Calculated properties

[HSE12] NiAl2S4 [C2/m, #12], using the NiGa2S4 cell parameters: calculated electronic band gap = 2.9 eV